DFT results

crystal  system  functional  remark  Cl 2p3/2 binding energy shift relative to Cl bonded to Cl in gas-phase Cl2 [eV]  core-hole relaxation part of ΔEB(Cl 2p3/2) w.r.t. Cl bound to a neighbouring Cl in gas-phase Cl2 [eV]
fluorinated monoclinic HfO2(001) surface with 7.6 bridging F atoms per nm²  Cl atom (bonded to Cl) of intact adsorbed Cl2, adsorbed at a surface density of 0.95 × 10¹⁴ per cm²  r²SCAN ΔSCF on r²SCAN+rVV10 geometries  not checked against measurements; one of several forms of this termination; the surface is metastable, as it has a lower form; less sure, as electrons probably drifted into a level that the hole pulls down  -2.11  -2.28